DFT results

When inverse Heusler Fe2CoSi is calculated with HISS (remark: doubtful: the run may have ended in a false, metastable or unconverged electronic or spin state), the mean density of states in a window of roughly ±0.2 eV centred on E_F is 0.518 states/eV per atom, the spin polarization near the Fermi level is -56.58 % and the largest on-site spin moment is 3.132 Bohr magnetons.
When Na2PbSe2O8 in R-3m is calculated with MACE-MPA-0 (machine-learned potential), the E_form is -1.29 eV atom⁻¹.